DFT results

Formula; Space group; Case; Functional; Result
CoIr₈; I4/mmm, #139; Sb in dilute solid solution; r2SCAN meta-GGA; "solution energy of Sb 0.79 eV; enthalpy of solution of Sb at saturation 1.44 eV; relaxation volume of the Sb solute 5.3 Å³"
ZrTiN₂; R-3m, #166; Sb in dilute solid solution; r2SCAN meta-GGA; "solution energy of Sb 4.58 eV; enthalpy of solution of Sb at saturation 4.58 eV; relaxation volume of the Sb solute 4.5 Å³"
NiSi; Pmmn, #59; Sb in dilute solid solution; r2SCAN meta-GGA; "solution energy of Sb 2.21 eV; enthalpy of solution of Sb at saturation 2.21 eV; relaxation volume of the Sb solute 11.1 Å³; change in heat of solution ΔH_sol on going from the elemental reference to saturation 0.00 eV"
Co₆Si₂B; P-62m, #189; Sb in dilute solid solution; r2SCAN meta-GGA; "solution energy of Sb 1.55 eV; enthalpy of solution of Sb at saturation 1.74 eV; relaxation volume of the Sb solute 9.6 Å³"